SiHFCl⁺ formation from gas-phase SiHF2Cl (e⁻ + SiHF2Cl → SiHFCl⁺ + F + 2e⁻); ωB97M-V//ωB97X-D3(BJ) (remark: not checked against measurements); thermochemical threshold energy at 0 K: 14.76 eV
amorphous HfO2 between TiN(001) electrodes with 5.2 more O per nm², Ti atom (bonded to 1 O at 2.00 Å and 5 N at 2.07 to 2.21 Å; 2.5 Å from the defect's centre; in the electrode's outer plane) at interstitial H (2.4 Å into the amorphous HfO2 from the electrode's outer plane) in a stack; LAK ΔSCF on r2SCAN geometries (remark: atoms' shifts narrowly missed their lab check; one small model of the interface; the stack has a lower, rebuilt form); core-level Ti 2p3/2 binding energy (from the Fermi level, calibrated to one measured line): 455.85 eV; core-level Ti 2p binding-energy shift (relative to the mean line inside the electrode without the defect): 0.92 eV
B20 PtAl; PBEsol (remark: not checked against measurements); electron-phonon coupling constant λ: 0.138; transport electron-phonon coupling constant λ_tr: 0.141; logarithmic average phonon energy ω_log: 13.9 meV
amorphous Al2O3 film surface with an areal OH density of 7.2/nm², reaction C6H4N3* + H* → benzotriazole at a full inhibitor layer of benzotriazole (bound by benzotriazole + OH* → C6H4N3* + H2O; 3.6 per nm²), 1.11 nm² surface unit cell; r2SCAN+rVV10 (remark: one patch of a glass that a learned potential made; other bonds change too; the slab has a lower form); H-N distance at the transition state (a bond that the reaction forms): 1.28 Å; O-H distance at the transition state (a bond that the reaction breaks): 1.20 Å; N-Al distance at the transition state (a bond that the reaction breaks): 2.02 Å; lower bound on the transition state's imaginary frequency: 670 cm-1; zero-point correction to the activation barrier: -0.11 eV
fluorinated monoclinic HfO2(-111), with 18.3 F per nm², C atom (bonded to 3 H and C) of intact adsorbed acetic acid, coverage 0.76 per nm²; r2SCAN on r2SCAN+rVV10 geometries (remark: the surface is metastable, as it has a lower form; a bond of the surface opens); Bader charge of C (ground state): -0.02 e; Bader charge of C (with the core hole, counting its charge): -1.12 e; adsorbate's gain of Bader electrons with the core hole (which overstates the charge transfer): 0.09
bare Ta(110) slab, C atom (in CO; bonded to O, and to 3 Ta of the surface) of the adsorbed product of the step Ru(dmbd)(CO)3 → Ru(dmbd)(CO)2* + CO* (dmbd = 2,3-dimethylbutadiene), areal coverage of 0.81 per square nanometer; RPBE ΔSCF on r2SCAN+rVV10 geometries (remark: not checked against measurements; the product may have lower forms); core-level C 1s binding-energy shift (relative to C bonded to O and Ru in gaseous Ru(dmbd)(CO)3, after adding the adsorbate-free surface's work function): -3.84 eV
amorphous multicomponent oxide with In, Ga and Zn cations in a mole ratio of 1:2:1, O atom (bonded to 3 Ga; 2.90 Å from the defect) at an O vacancy (charge +2; the missing O was bonded to 3 Ga; nearest metals Ga at 2.5 Å, Ga at 2.6 Å, Ga at 2.8 Å, Zn at 3.5 Å and Ga at 3.6 Å); LAK on r2SCAN geometries (remark: such values missed their lab check; a learned potential made the glass; includes a lasting rearrangement of the glass); quadrupole coupling C_Q of ¹⁷O: 4.99 MHz
indium gallium oxide (amorphous, 1 In per 1 Ga), In atom (with a share of the trapped electrons; neighbours O at 2.13, 2.14, 2.16, 2.31 and 2.61 Å; nearest metal In at 2.96 Å; 3.09 Å from the defect) at interstitial H (charge -1; as a hydroxyl; nearest metals In at 2.4 Å, In at 2.5 Å, Ga at 2.8 Å, In at 2.9 Å and In at 3.0 Å); LAK on r2SCAN geometries (remark: such values missed their lab check, which had only other elements; a learned potential made the glass; it may ionize in a larger cell; metals trap two of the electrons, and in HSE06 such forms are almost never as stable as charge +1; includes a lasting rearrangement of the glass); quadrupole coupling C_Q of ¹¹⁵In: 247 MHz; field-gradient asymmetry η: 0.52
gas-phase ion-pair formation e⁻ + SiF3(NMe2) → SiF2(NMe2)⁺ + F⁻ + e⁻; ωB97M-V//ωB97X-D3(BJ) (remark: not checked against measurements); thermochemical threshold energy at 0 K: 10.67 eV
an isolated pair of neutral Se and Re atoms, lowest electronic state found, relative to the separate atoms; scalar-relativistic MP2 (remark: not checked against measurements); interaction energy (0.6 Å apart): 1574.0 eV; interaction energy (0.7 Å apart): 873.7 eV; interaction energy (0.8 Å apart): 517.5 eV; interaction energy (0.9 Å apart): 318.9 eV
single Al adatom on θ-TaN(0001), with a full layer of NH in the places of the next N; rev-vdW-DF2 (remark: an idealized termination); distance to the nearest N atom (at its lowest site): 1.91 Å; height above the clean surface's outermost atom (at its lowest site): 0.13 Å; Bader charge (at its lowest site): 1.58 e; magnitude of its Hirshfeld spin moment (at its lowest site): 0.50 μB
Si2N2O glass, reaction Si-O + H2O → Si-OH + H-O of one molecule with one Si-O bond, at one 1.67 Å bond in a bridge with Si–O–Si angle 89°, chosen for an energetically low product, nearest neighbours 2 O and 2 N for the attacked Si and 2 Si for the leaving O; r2SCAN on r2SCAN+rVV10 geometries (remark: not checked against measurements; a learned potential made the glass); energy of the molecule beside the bond before it reacts (relative to the free gas and the empty glass): 0.30 eV
bare Ru(0001), reaction Ru(C6H6)(chd) → C12H13Ru* + H* (by C-H scission; Ru(C6H6)(chd) = (benzene)(1,3-cyclohexadiene)ruthenium) at a full inhibitor layer of acetylacetone (enol) (bound by Hacac → C5H7O2* + ½ H2; 2.5 per nm²), 1.57 nm² cell; rev-vdW-DF2//r2SCAN+rVV10 (remark: not checked against measurements; the inhibitors move aside, over an unknown barrier); reaction energy (from the separated reactants to the adsorbed products): 0.30 eV
the transition state in the aqueous cleavage of the Ge-H bond of GeH(GeH3)2-H (a cluster model of germanium) by water (helped by HF), 3 further explicit waters, etchant at 1 mol/L, direct path with no adduct; at this point: Ge-O forms, Ge-H breaks and H transfer; ωB97M-V/SMD//B3LYP-D4; Ge-H Wiberg bond order (bond to the leaving group): 0.27; intrinsic atomic orbital charge on the central Ge: 0.39 e; intrinsic atomic orbital charge on the leaving H: -0.17 e; Ge-O Wiberg bond order (forming bond): 0.33
gaseous Ta(NtBu)(NEt2)3⁺, doublet, cation of: (tert-butylimido)tris(diethylamido)tantalum (TBTDET); ωB97X-D3(BJ); zero-point energy: 14.911 eV
pre-reactive complex for gas-phase ligand exchange between MoOF4 and AlH3 to form MoH(O)F3 and AlH2F, spin multiplicity 1; ωB97X-D3(BJ); Al-F distance (bond that the reaction forms): 3.34 Å; Al-F Mayer bond order (bond that the reaction forms): 0.00
gaseous AlH(NMe3), name: hydrido(trimethylamine)aluminium; CCSD(T)//ωB97X-D3(BJ) (remark: not checked against measurements; more diffuse functions might bind the anion more; the ion is at best metastable); anion vertical detachment energy (the anion is in loosely held pieces): 0.27 eV
a-SiO2 with a Si-CH3 coverage of 4.1 nm⁻², reaction Ru(tmm)(CO)3 → Ru(tmm)(CO)2* + CO (Ru(tmm)(CO)3 = tricarbonyl(trimethylenemethane)ruthenium), in-plane cell area 1.45 nm², pressure of the gas 10 Pa; transition-state theory on r2SCAN+rVV10 (remark: this method missed its lab check on sticking probabilities; may include the release of crowding strain; one patch of a glass that a learned potential made; the saddle may be that of another motion; the slab may have a lower form); Arrhenius activation energy of the reaction from the adsorbed state (250 °C): 1.90 eV; log10 of the prefactor of the reaction from the adsorbed state in s⁻¹ (250 °C): 14.8; log10 of the rate constant of the reaction from the adsorbed state in s⁻¹ (250 °C): -3.5; log10 of the reverse rate constant in s⁻¹ (250 °C): 8.7; log10 of the reaction probability per collision (250 °C): -16.2
substitutional Cl on one Si site 3.1 Å below the Si-terminated PtSi(011) surface, crystal axes b, a, c in order of increasing length; r2SCAN+rVV10 on rescaled rev-vdW-DF2 geometries (remark: the same calculation in rev-vdW-DF2 missed its lab check on pure metals); substitution energy (Cl taken from gaseous HCl minus ½ H2, Si returned to solid Si): 3.33 eV; segregation energy (from the like site 5.1 Å deep, negative if this site is favored): 0.13 eV
hexagonal La2O3 (P-3m1), H_i center, overall spin moment 1 μB when the defect charge is 0, 0 μB when it is -1, metastable arrangement when it is 0; r2SCAN + one-dimensional multiphonon theory with HSE06 coupling (remark: one charge is never the lowest (negative U); the host also self-traps holes; from an extrapolated curve; other routes probably dominate; near or past the s-wave limit, so it only shows fast capture; such values missed their lab check badly, and real capture can be far faster); direct multiphonon capture cross-section at 300 K (hole capture at charge -1): 3.1e-14 cm²
O vacancy with added F near the interface of orthorhombic Hf0.5Zr0.5O2(100) on amorphous SiO2, 0.3 Å from interface 1, on the orthorhombic Hf0.5Zr0.5O2 side; HSE06 (remark: one site in one model; one charge is only metastable; this method missed its lab check); transition level above valence band of orthorhombic Hf0.5Zr0.5O2 (+1/0): 6.03 eV; transition level above valence band of orthorhombic Hf0.5Zr0.5O2 (+1/-1): 5.80 eV
gaseous NH2SiH2OSiH2OSiH2OH; ωB97X-D3(BJ); dipole moment: 2.94 D
intermetallic ZrPtAl (P-62c), at the r2SCAN equilibrium geometry; LAK; mean Fermi velocity: 2.28 ×10⁵ m/s
thermal atomic layer deposition of rhodium on Rh(111) by sequential exposure to Rh(EtCp)(CO)2, HI and H2, doses: 10 Pa for 2 s then 100 Pa for 10 s then 100 Pa for 10 s, with 5 s purges; a mean-field microkinetic model on rev-vdW-DF2 (worse than guessing on published processes) (remark: this model missed its lab check; the model has no sink for the precursor's carbon, so any that stays limits growth; by-products leave only because the model's crowding weakens their binding; self-limited growth, with solid C favoured); net Rh growth per cycle (200 °C): 0.62 atoms/nm²; net Rh growth per cycle (300 °C): 3.3 atoms/nm²